{"formula": "CdBe3Se4", "sg": "Pna21", "case": "(010) surface", "xc": "r2SCAN+rVV10", "ionization energy [eV]": 6.0}
{"formula": "AgThPO", "sg": "P4/nmm", "xc": "r²SCAN", "volume [Å³/atom]": 17}
{"formula": "In8BeZn4CdPbSe20", "sg": "I-4", "xc": "r2SCAN+rVV10", "shear modulus [GPa]": 20, "Young's modulus [GPa]": 50}
{"formula": "In2Ti4C3", "sg": "P-3m1", "xc": "r²SCAN", "formation energy [eV/atom]": -0.8}
{"formula": "Ta3Tl2HS6", "sg": "P63/mcm", "xc": "r2SCAN+rVV10", "volume [Å³/atom]": 20}
{"formula": "(100)-oriented Bi2Rh2Sr surface", "sg": "P4/nmm", "xc": "r2SCAN+rVV10", "surface energy [J/m2]": 0.8}
{"formula": "Al3O4F", "sg": "Cmcm", "case": "Al-site Si", "xc": "the study of a defect in HSE06 (with r2SCAN's lattice and size correction)", "defect's donor level by HSE06, below the conduction-band bottom [eV]": 1.90, "defect's acceptor level by HSE06, above the valence-band top [eV]": 4.94, "defect's deepest level by HSE06, from the nearer band edge [eV]": 1.90}
{"formula": "AlPdCuSrS4", "sg": "I-4", "xc": "HSE", "calculated least direct gap [eV]": 1.08, "calculated band gap with spin-orbit coupling [eV]": 0.27, "density [g/cm³]": 4.30, "energy above competing phases [meV/atom]": 93}
{"formula": "Cs5As3O10", "sg": "C2", "xc": "r2SCAN+rVV10", "formation energy [eV/atom]": -1.8}
{"formula": "Fe2Cu2Si", "sg": "Cmcm", "case": "(010) surface", "xc": "RPBE", "adsorption energy of H by RPBE [eV]": -0.19, "adsorption energy of CH3 by RPBE [eV]": 1.13, "adsorption energy of H less that of CH3 by RPBE [eV]": -1.32}
{"formula": "TiAl (titanium aluminide)", "sg": "C2/m", "measured": "TiAl (P4/mmm): density = 3.91 g/cm³", "xc": "GGA-PBEsol", "density [g/cm³]": 3.93, "states at Fermi level [per eV per atom]": 0.86}
{"formula": "(10-10)-oriented Hf2AlScN2 surface", "sg": "P63/mmc", "xc": "r²SCAN", "work function [eV]": 3.5}
{"formula": "LaBO3", "sg": "R-3c", "xc": "r2SCAN+rVV10", "calculated band gap [eV]": 5.1}
{"formula": "CaC2 (calcium carbide)", "sg": "R-3m", "xc": "r2SCAN+rVV10", "calculated band gap [eV]": 0.0}
{"formula": "HgCu2SiSe3S", "sg": "Cm", "xc": "r2SCAN+rVV10", "bulk modulus [GPa]": 73}
{"formula": "K4ZnSe3", "sg": "P21/m", "xc": "r2SCAN+rVV10", "shear modulus [GPa]": 9, "Young's modulus [GPa]": 24}
{"formula": "Co5Th5Y3Si9", "sg": "Amm2", "case": "He at an interstitial site", "xc": "r²SCAN", "binding energy of one added He atom [eV]": -0.38, "volume that one added He atom takes up [Å³]": 1.7, "change of the cell's net moment with one He atom added [μB]": -1.37}
{"formula": "Au2Pt4Ni4Fe", "sg": "R-3m", "xc": "r²SCAN", "remark": "the magnetic order is undecided", "net magnetic moment [μB/atom]": 0.7}
{"formula": "CF", "sg": "P63mc", "case": "(0001) surface", "xc": "HSE06, as a correction to r2SCAN+rVV10", "ionisation energy by HSE06 [eV]": 8.82, "electron affinity by HSE06 at the most stable face [eV]": 4.14}
{"formula": "(112)-oriented OsLa4 surface", "sg": "I41/amd", "xc": "LDA", "surface energy [J/m2]": 0.8}
{"formula": "BeIr2Si", "sg": "P4/mmm", "xc": "GGA-PBEsol", "formation energy [eV/atom]": -0.6}
{"formula": "AlO(OH) (aluminum oxyhydroxide)", "sg": "C2/m", "measured": "AlO(OH) (diaspore, Pnma): density = 3.4 g/cm³", "xc": "GGA-PBEsol", "density [g/cm³]": 3.29, "energy above competing phases [meV/atom]": 54}
{"formula": "Fe2Pt", "sg": "I4/mmm", "xc": "r²SCAN", "formation energy [eV/atom]": -0.2}
{"formula": "CoGa3B4O12", "sg": "P-1", "xc": "HSE", "calculated band gap [eV]": 4.2}
{"formula": "AlRh3Fe2", "sg": "P-3m1", "xc": "r²SCAN", "density [g/cm³]": 9.28, "energy above competing phases [meV/atom]": 12, "cohesive energy [eV/atom]": 5.42, "states at Fermi level [per eV per atom]": 0.80}
{"formula": "(0001)-oriented Be3Cu surface", "sg": "P63/mmc", "xc": "r²SCAN", "work function [eV]": 5.2}
{"formula": "(110)-oriented Zn2NH2F3 surface", "sg": "C2", "xc": "r²SCAN", "surface energy [J/m2]": 0.4}
{"formula": "Ag12Sc", "sg": "Im-3", "xc": "r²SCAN", "density [g/cm³]": 9.46, "energy above competing phases [meV/atom]": 111, "cohesive energy [eV/atom]": 2.92, "states at Fermi level [per eV per atom]": 0.45}
{"formula": "CrMgN2", "sg": "C2/c", "xc": "r²SCAN", "largest atomic moment [μB]": 1.85, "magnetisation [T]": 0.63, "size of the spin polarisation at Fermi level [%]": 100}
{"formula": "Pr3CBr5", "sg": "C2/m", "xc": "r2SCAN+rVV10", "formation energy [eV/atom]": -1.8}
{"formula": "V2TcSi", "sg": "F-43m", "case": "(110) surface", "xc": "GGA-PBEsol", "work function [eV]": 4.6}
{"formula": "Ir10Au22Be15", "sg": "P2/m", "case": "(001) surface", "xc": "r²SCAN", "remark": "on (001), next to Au", "barrier to splitting gaseous H2O in r2SCAN [eV]": 1.79, "barrier to splitting adsorbed H2O in r2SCAN [eV]": 2.02, "transition-state energy for splitting H2O in r2SCAN [eV]": 1.79, "energy of H2O's fragments side by side in r2SCAN [eV]": 1.56}